Simulation summary

Rb2HfCl6 (rubidium hexachlorohafnate) [P-3m1, #164] was studied in PBEsol, where its lowest optical-branch frequency at the BZ center (negative for an imaginary mode) equals 25.64 cm^-1, its mean high-frequency relative permittivity equals 3.061, its n_∞ (orientational average) equals 1.750 and its n_e − n_o equals -0.029. Sc2HfSnC [P4/mmm] was studied in PET-OMAD-S (machine-learned potential), where its lowest optical-branch frequency at the BZ center (negative for an imaginary mode) equals 124.8 cm^-1. Within r2SCAN, L12 Rh3Nb (biaxially strained by -3% in the (111) plane, cell otherwise fixed) is found to have a lowest optical-branch frequency at the BZ center (negative for an imaginary mode) of 159.6 cm^-1. Co5Ni [P2/m, #10] (lattice fixed to that of NiCu5) was studied in EAM (force field), where its lowest optical-branch frequency at the BZ center (negative for an imaginary mode) equals 103.8 cm^-1.